Within DFT-r2SCAN, LuO4Ru (space group P21/c, monoclinic) is found to have a shear modulus μ of 86 GPa and an E of 224 GPa.

Within r2SCAN+rVV10, Nb3B4 (space group Immm) is found to have a compression modulus of 287 GPa.

NTi2Zr (space group C2/m, monoclinic) was studied in DFT-r2SCAN, where its formation energy from the elements equals -1.04 eV per atom.

LiTaO2 (space group P63/mmc) was studied in DFT-r2SCAN, where its shear modulus μ equals 118 GPa and its E equals 290 GPa.

A titanium-for-strontium substitution in O14Sr5W3 (space group Aea2, orthorhombic) was studied in the study of a defect in HSE06 (with r2SCAN's lattice and size correction), where its deepest defect level from the nearest band edge (HSE06) equals 0.77 eV.

Bi24PdS48Sb7 (space group P1, triclinic) was studied in DFT-HSE06, where its calculated E_gap equals 1.28 eV.

Within DFT-r2SCAN, the (001) surface of Ag4As2O5 (space group Pnna) is found to have a surface energy σ of 0.12 J/m2.

Within DFT-r2SCAN, Cd2Ir2O7 pyrochlore is found to have a formation energy from the elements of -1.04 eV per atom.